When the aqueous cleavage of the Si-N bond of SiCl(OH)2-NHSiH3 (a cluster model of nitride with leftover Cl) by acid hydrolysis with H3O⁺ (3 further explicit waters, etchant at 1 mol/L, associative path) is calculated with PBE0-D3(BJ)/SMD//B3LYP-D4 (remark: this method missed its lab check; the change with temperature is unreliable; ωB97M-V's Si-N barriers are far below those from measured etch rates), the log10 of the per-bond transition state theory rate in s⁻¹ at 80 °C in 1 M etchant is 2.7 and the log10 of the per-bond transition state theory rate in s⁻¹ at 160 °C in 1 M etchant is 2.8.
When the gas-phase dissociative ionization e⁻ + n-Si4H10 → SiH3SiH2SiH2SiH2 + H⁺ + 2 e⁻ (parent molecule: tetrasilane) is calculated with ωB97M-V//ωB97X-D3(BJ) (remark: not checked against measurements), the E_th (thermochemical, 0 K) is 17.22 eV.
When Nb5Ni4P4 (I4/m) (r2SCAN structure) is calculated with r²SCAN with spin–orbit coupling + Boltzmann transport with a constant mean free path (remark: the same calculation in r2SCAN missed its lab check; a component's sign depends on the scattering that is assumed), the ordinary Hall coefficient R_0 at 295 K in a weak field parallel to a (negative for electron-like carriers) is 1.38 ×10⁻¹⁰ m³/C, the normal Hall coefficient at 295 K in a weak magnetic field parallel to c (negative for n-type conduction) is 2.38 ×10⁻¹⁰ m³/C and the orientationally averaged weak-field ordinary Hall coefficient at 295 K is 1.71 ×10⁻¹⁰ m³/C.
We ran ωB97M-V/SMD//B3LYP-D4 on the Si–O bond-breaking step in the wet etching of SiO2 (modeled by the Si(OSiH3)(OH)2-OSiH3 cluster) by CH3COOH(aq) (microsolvated by 3 extra waters, 1 mol/L etchant, associative route) (remark: this method missed its lab check) and found that its reactant complex (RC) electronic energy relative to infinitely separated reactants is -45.2 kJ mol⁻¹, its E_el(TS1, Si-O formation) − E_el(separated reactants) is -1.1 kJ mol⁻¹, its electronic energy of the first intermediate (adduct) relative to the separated reactants is -7.5 kJ mol⁻¹, its ΔE(TS2, H transfer) relative to separated reactants is 6.5 kJ mol⁻¹, its ΔE_el(separated reactants → adduct IM2) is 2.6 kJ mol⁻¹ and its E_elec(TS3, Si–O cleavage) − ΣE_elec(isolated reactants) is 7.4 kJ mol⁻¹.